Immm CsO(011) on R-3c Al2O3(01-12), fit 3 | r2SCAN+rVV10 with HSE06 band edges | valence band offset ΔEv (positive if lower in Al₂O₃) 5.68 eV | conduction band offset ΔEc (positive if lower in Al₂O₃) 0.715 eV
Li₃NbO₄(100) [I4̄3m] on top of BaO(100) [Fm3̄m] | r2SCAN+rVV10 with HSE06 band edges | valence band offset ΔEv (positive if lower in BaO) -1.23 eV | conduction band offset ΔEc (positive if lower in BaO) 1.03 eV
BeTe(110) [F4̄3m] on top of BaTiO₃(112̄0) [R3m] | r2SCAN+rVV10 with HSE06 band edges | valence band offset ΔEv (positive if lower in BaTiO₃) 3.61 eV | conduction band offset ΔEc (positive if lower in BaTiO₃) 2.32 eV
KDyS₂(0001) [R3̄m] on top of KN₃(100) [I4/mcm] | r2SCAN+rVV10 with HSE06 band edges (remark: 4f levels left out) | valence band offset ΔEv (positive if lower in KN₃) 1.81 eV | conduction band offset ΔEc (positive if lower in KN₃) -0.553 eV
PbTe(110) [Fm3̄m] on top of BaZnO₂(101̄0) [P3₁21] | r2SCAN+rVV10 with HSE06 band edges | valence band offset ΔEv (positive if lower in BaZnO₂) 2.06 eV | conduction band offset ΔEc (positive if lower in BaZnO₂) -1.53 eV
R-3m B(10-11) on P3121 AlPO4(0001) | r2SCAN+rVV10 with HSE06 band edges | valence band offset ΔEv (positive if lower in AlPO₄) 5.00 eV | conduction band offset ΔEc (positive if lower in AlPO₄) -0.785 eV
HfO₂(001) [P4₂/nmc] on top of IrF₃(101̄4) [R3̄c] | r2SCAN+rVV10 with HSE06 band edges | valence band offset ΔEv (positive if lower in IrF₃) -2.00 eV | conduction band offset ΔEc (positive if lower in IrF₃) 1.08 eV
CsICl₂(123̄2) [R3̄m] on top of CuInSe₂(110) [I4̄2d] | r2SCAN+rVV10 with HSE06 band edges | valence band offset ΔEv (positive if lower in CuInSe₂) -2.31 eV | conduction band offset ΔEc (positive if lower in CuInSe₂) 0.157 eV